DFT results

| Crystal | Space group | System | Functional | Defect formation energy [eV] |
|---|---|---|---|---|
| BaCdAlSi₂ | P3m1 | neutral Cd vacancy defect, 30-atom cell, from the pure elements | DFT-PBE | 0.18 |
| LaCu₂Ge₂ | I4/mmm | neutral H in an interstitial position, 25-atom cell, from the pure elements | PET-OMAD-S (machine-learned potential) | 0.30 |